crystal  symmetry  theory  remark  E_form [eV atom⁻¹]  expt.
vacancy-ordered double perovskite K2SnBr6  Fm-3m, #225  DFT-PBEsol  -  -1.3  K2SnBr6 (phase not stated): formation enthalpy -1218 kJ/mol (298 K)
ordered SnSe0.5Te1.5  P3m1, #156  PET-OMat-S (machine-learned potential)  doubtful: it includes the strain energy of another functional's geometry  -0.1  -
rhombohedral Al4C3  -  RPBE  doubtful: it includes the strain energy of another functional's geometry  -0.2  formation enthalpy -209 kJ/mol, or -0.309 eV/atom (298 K)
columbite-type SnO2  -  SevenNet-l3i5 (machine-learned potential)  -  -1.6  SnO2 (rutile, P42/mnm): formation enthalpy -138.8 kcal/mol
Sn2Ge2SeTe3  Pm, #6  rev-vdW-DF2  -  -0.2  -
ordered Mg0.75Zn0.25O  Pm-3m, #221  DFT-PBEsol  -  -2.4  -
In2Al4N3As3  Cm, #8  WC  -  -0.5  -
MnAl2O4 spinel  Fd-3m  DFT-PBEsol  not the ground state  -2.6  formation enthalpy -2100 kJ/mol (298 K)
Ti2Sn2S7Se  P3m1, #156  DFT (LDA)  doubtful: it includes the strain energy of another functional's geometry  -0.9  -
In4As3P  P-43m  SCAN  -  -0.3  -
Ge2Sn2S3Se  Pm  DFT-PBEsol  -  -0.4  -
D022 NbPd3  I4/mmm  MACE-MPA-0 (machine-learned potential)  -  -0.4  -
MnPbSTe  R3m, #160  MACE-MPA-0 (machine-learned potential)  not the ground state; doubtful: it relaxed to a cell whose proportions differ from the given one's by over 8%  -0.3  -
double perovskite Bi2MnNiO6  P2_1/c, #14  PBE+U  -  -1.6  -
FePtNi2  Pmmm, #47  DFT-PBEsol  -  -0.1  -
WNbIr2Co4  Amm2, #38  PET-OMat-S (machine-learned potential)  -  -0.3  -
Zr2MoWSi8  C222  MACE-MPA-0 (machine-learned potential)  -  -0.4  -
Ag3Cu2NiSn2  Pmm2, #25  DFT (LDA)  -  0.1  -
Co2NCl  P-4m2, #115  DFT-PBEsol  doubtful  0.0  -
Sc2Ni2N3Br3  P-6m2, #187  DFT (LDA)  doubtful: it includes the strain energy of another functional's geometry  -0.6  -
PbGeBr6  P312  PBE+D3(BJ)  -  -0.8  -
MgMnB  P6_222, #180  DFT-PBE  -  0.0  -
Ta3CN2  Imm2  DFT-PBEsol  -  -1.0  -
YSc2AlN4  R3m, #160  PBE+D2  doubtful: it includes the strain energy of another functional's geometry  -1.7  -
Tb4Ru6CoGe6  Im-3m  DFT-PBE  -  -0.6  -
Ge2SiN4  Pm  DFT-PBEsol  -  -0.4  -
B20 CoSi  -  SevenNet-0 (machine-learned potential)  -  -0.6  formation enthalpy -100 kJ/mol (298 K)
Sn3C9Si4  P3m1, #156  DFT-PBEsol  -  1.0  -
GaScSi2O7  C2  DFT-PBEsol  -  -2.8  -
Ga7N4P3  R3m  PET-MAD-S 1.6 (machine-learned potential)  -  -0.4  -
Hg6SeTe5  P3m1, #156  DFT-PBEsol  -  -0.2  -
MoCo2Al  Fm-3m, #225  PET-OMat-S (machine-learned potential)  -  -0.2  -